## Cd2 Cs1 F6 K1 (space group P4/mmm)
r2SCAN shifted to the HSE06 gap results
refractive index at long wavelengths: 1.52
electronic permittivity: 2.30
refractive index at 589 nm: 1.53
birefringence at long wavelengths: 0.000
birefringence at 589 nm: 0.000
Abbe number: 73

## PbCuScSe2S (space group Cmcm)
r2SCAN shifted to the HSE06 gap results
refractive index at long wavelengths: 3.17
electronic permittivity: 10.1
refractive index at 589 nm: 3.68
birefringence at long wavelengths: 0.090
birefringence at 589 nm: 0.157
onset of direct absorption at 1 per μm: 2.29 eV

## BaCa2CuF8 (space group P-1)
r2SCAN shifted to the HSE06 gap results
refractive index at long wavelengths: 1.46
electronic permittivity: 2.14
refractive index at 589 nm: 1.47
birefringence at long wavelengths: 0.028
birefringence at 589 nm: 0.031
Abbe number: 95

## Cs5 F2 Nb1 O4 (space group Amm2)
r2SCAN+rVV10 shifted to the HSE06 gap results
refractive index at long wavelengths: 1.67
electronic permittivity: 2.80
refractive index at 589 nm: 1.70
birefringence at long wavelengths: 0.007
birefringence at 589 nm: 0.008
Abbe number: 47